Computed values

[rev-vdW-DF2] (100)-oriented YTiNbIr₂ surface (#119), film thickness 8.6 Å: workfunction = 4.2 eV
[WC] Co3RhAs4P4 (P1) (remark: doubtful: it includes the strain energy of another functional's geometry): mixing enthalpy with respect to P21/c RhAsP and P21/c CoAsP = 16.32 meV/atom
[PET-OMAD-S (machine-learned potential)] Ca₅Ir₃O₁₂ (#189), Hf atom occupying an Ir lattice site, 1 in every 6 substituted: ΔE_sub = -7.3 eV
[HSE06 hybrid DFT] Ni₂Mo₃O₈ (#186), Ga atom occupying a Ni lattice site (4-fold site), 1 in every 4 substituted (remark: doubtful: the run may have ended in a false, metastable or unconverged electronic or spin state): net μ_spin per cell = 5 μB